First-principles data

VPd6Au (P4/mmm, No. 123), Mössbauer signal from 197Au nuclei by DFT (r2SCAN) => Au Mössbauer ΔE_Q 0.41 mm/s, principal EFG component V_zz at the Au site 3.90 ×10²¹ V/m², EFG asymmetry parameter η at the Au site 0.00
EuBe13 (Fm-3c, No. 226) by r2SCAN+U => T_Curie 25 K, MFA critical temperature T_c 28 K, paramagnetic Curie temperature θ_p 28 K, spin-wave bandwidth 3.4 meV
SrCa2O3 (P-3m1, No. 164), N(O) defect, site 1b at 0 0 0.5 by r2SCAN with HSE06 band edges => zero-phonon energy for hole capture at a centre of charge -1 2.50 eV, Franck-Condon shift d_FC for capture of a hole by a center of charge -1 0.96 eV, average phonon energy for hole capture in charge state -1 51 meV, free-to-bound emission peak (radiative hole capture, initial q = -1) 1.54 eV
a-Ti0.9Tb0.1O1.95/4H-SiC by DFT (r2SCAN) (remark: a learned potential made the glass) => insulator density 3.767 g cm⁻³, optical dielectric constant of the insulator 4.445